Computed values

crystal  functional  remark  result
a-Hf0.54La0.46O1.018N0.501  r2SCAN+rVV10  a learned potential made the glass  material density 7.80 g/cm3
Mo55Ta17Co11B17 metallic glass  DFT (r2SCAN)  a learned potential made the glass  material density 10.8 g/cm3
a-(SnO2)0.503(ZnO)0.428(In2O3)0.07  r2SCAN+rVV10  a learned potential made the glass  material density 6.279 g/cm3; elastic modulus (E) 111.073 GPa; mean number of nearest neighbours around a cation 5.207; mean bond distance 2.058 Å; formation energy per atom (E_form) -1.689 eV per atom
a-(HfO2)0.798(Al2O3)0.124(TiO2)0.079  r2SCAN+rVV10  a learned potential made the glass  material density 7.96 g/cm3
a-(Nb2O5)0.527(TiO2)0.473  r2SCAN+rVV10  a learned potential made the glass  material density 4.190 g/cm3; elastic modulus (E) 78.804 GPa; mean number of nearest neighbours around a cation 5.529; mean bond distance 1.953 Å; formation energy per atom (E_form) -2.967 eV per atom
a-(Al2O3)0.405(La2O3)0.396(SiO2)0.198  a learned potential  -  mass density ρm 4.588 g/cm3; number density 69.755 atoms/nm³; mean cation co-ordination number 5.436
a-(HfO2)0.47(SiO2)0.31(ZrO2)0.22  r2SCAN+rVV10  a learned potential made the glass  material density 6.32 g/cm3
a-Ge25Sb43Te32  r2SCAN+rVV10  a learned potential made the glass  material density 5.863 g/cm3; elastic modulus (E) 31.238 GPa; mean coordination number (MCN) 3.023; mean bond distance 2.779 Å; formation energy per atom (E_form) 0.087 eV per atom
a-(SnO2)0.75(Ga2O3)0.131(Al2O3)0.119  r2SCAN+rVV10  a learned potential made the glass  material density 5.89 g/cm3
a-(HfO2)0.614(Nb2O5)0.136(ZrO2)0.25  r2SCAN+rVV10  a learned potential made the glass  material density 7.30 g/cm3
a-(In2O3)0.571(Ga2O3)0.333(SnO2)0.095  r2SCAN+rVV10  a learned potential made the glass  material density 6.461 g/cm3; elastic modulus (E) 112.816 GPa; mean number of nearest neighbours around a cation 5.396; mean bond distance 2.083 Å; formation energy per atom (E_form) -1.857 eV per atom
a-Ga5As30Sb15Se50  r2SCAN+rVV10  a learned potential made the glass  material density 4.82 g/cm3